First-principles data

1. SrPd2Zn in C2/m, neutral Zn interstitial, 36-atom cell, from the pure elements: r²SCAN E_f 2.2 eV
2. TaRuPtPd in Pmmm, neutral Ta vacancy, 32-atom cell, from the pure elements: HSE (remark: doubtful: it includes the strain energy of another functional's geometry) E_f 4.4 eV
3. B1 GaP, neutral Li in an interstitial position, 32-atom cell, Ga-rich: PET-OMAD-S (machine-learned potential) E_f -0.3 eV
4. SrAg5 in F-43m, neutral O in an interstitial position, 24-atom cell, Ag-rich: GGA-PBEsol E_f -1.6 eV
5. YZn6Ga2 in P4/mmm, neutral Y vacancy, 36-atom cell, from the pure elements: HSE (remark: doubtful: it includes the strain energy of another functional's geometry) E_f 3.4 eV
6. Sr2Pt3GaSi4 in P-4m2, neutral Si vacancy (site 3 of 3), 30-atom cell, from the pure elements: GGA-PBEsol E_f 1.7 eV
7. Sc8C3O in R-3m, neutral Sc vacancy (next to 2 C and 1 O), 48-atom cell, from the pure elements: MACE-MPA-0 (machine-learned potential) E_f 2.8 eV
8. Sc4PdGa3 in Pmm2, neutral Sc vacancy (next to 3 Ga and 4 Pd), 32-atom cell, from the pure elements: HSE (remark: doubtful: it includes the strain energy of another functional's geometry) E_f 3.3 eV
9. TiHf5C5N in P2/m, neutral H in an interstitial position, 24-atom cell, from the pure elements: HSE (remark: doubtful: it includes the strain energy of another functional's geometry) E_f 1.1 eV
10. ordered In0.5Al0.5P0.125As0.875 in R3m, neutral As vacancy (site 5 of 7), 48-atom cell, from the pure elements: DFT-LDA (remark: doubtful: it includes the strain energy of another functional's geometry) E_f 2.6 eV
11. Nb6RuIn in Pm-3, neutral Ru vacancy, 32-atom cell, from the pure elements: r²SCAN E_f 4.5 eV
12. AlBNP in R3m, neutral B vacancy, 64-atom cell, from the pure elements: r2SCAN+D3(BJ) E_f 3.6 eV
13. Y3PdZn2 in P4/mmm, neutral N in an interstitial position, 24-atom cell, from the pure elements: GGA-PBEsol E_f -1.9 eV
14. Ge11SiC4 in Pm, neutral Ge vacancy (site 7 of 11), 48-atom cell, from the pure elements: r2SCAN+SOC (remark: doubtful: it includes the strain energy of another functional's geometry) E_f 0.4 eV
15. Ca2CoCuN2 in Pmmm, neutral Co vacancy, 24-atom cell, from the pure elements: GGA-PBEsol E_f 1.8 eV
16. KThCuS3 in Cmcm, neutral Cu vacancy, 36-atom cell, from the pure elements: GGA-PBEsol E_f 1.6 eV